[r²SCAN+U] trigonal Fe4SrBaO8 (P-31m): energy above hull = 0.0 meV/atom, density = 4.59 g/cm³
[r²SCAN] orthorhombic In3ZnSc2 (Fmmm): bulk modulus = 75 GPa
[r²SCAN+rVV10] rhombohedral HfDy3Rb3Se8 (R-3m): volume = 31 Å³ per atom
[r²SCAN+U] orthorhombic CoLuKO3 (Cmcm): net magnetic moment = 0.0 μB per atom
[r²SCAN] orthorhombic Cu3Pd4Te (Fmmm): mean Bader basin volume (Pd) = 15.9 Å³, mean Bader basin volume (Cu) = 11.6 Å³, mean Bader basin volume (Te) = 18.0 Å³
[r²SCAN] hexagonal TlPdNd (P-62m): field gradient Vzz (Tl) = -15.4 ×10²¹ V/m², field gradient's asymmetry (Tl) = 0.01
[r²SCAN] cubic Laves phase Mg2Pr: bulk modulus = 40 GPa
[r²SCAN] monoclinic Sn4Ni2Y3 (C2/m): bulk modulus = 83 GPa
[r²SCAN] monoclinic Ni2La3Ge4 (C2/m): states at the Fermi level = 0.57 per eV per atom
[r²SCAN+U] orthorhombic Co4HoBaO7 (Cmc21): volume = 14 Å³ per atom
[r²SCAN] hexagonal Pt2SrBa (P-6m2): mean interband ε2 from 800 to 2500 nm = 20
[r²SCAN] hexagonal Ga2ZnMg5 (P63/mmc): field gradient Vzz (Zn) = -3.14 ×10²¹ V/m², field gradient's asymmetry (Zn) = 0.00, quadrupole coupling size (Zn) = 9.27 MHz, highest NQR line (Zn) = 2.78 MHz, field gradient Vzz (Ga) = 0.82 ×10²¹ V/m², field gradient's asymmetry (Ga) = 0.00
[r²SCAN] tetragonal Bi3In12Ag (P4/mmm): plasma frequency = 6.12 eV, rms Fermi velocity = 9.46 ×10⁵ m/s, resistivity times mean free path = 13.3 ×10⁻¹⁶ Ω m², lowest plasma frequency = 4.10 eV, highest plasma frequency = 6.91 eV, resistivity times mean free path along best axis = 10.7 ×10⁻¹⁶ Ω m²
[r²SCAN] tetragonal RhCo4Ti5 (P4/mmm): mean Bader basin volume (Ti) = 9.8 Å³, mean Bader basin volume (Co) = 16.8 Å³, mean Bader basin volume (Rh) = 20.0 Å³
[r²SCAN] HfNb2Mo (Immm): colour CIELAB (L*) = 79, colour CIELAB (a*) = 1, colour CIELAB (b*) = 2, colour CIELAB (C*) = 3
[r²SCAN] NdCu4P2 (Pnnm): reflectance (450 nm) = 47 %, reflectance (550 nm) = 48 %, reflectance (633 nm) = 50 %, reflectance (650 nm) = 50 %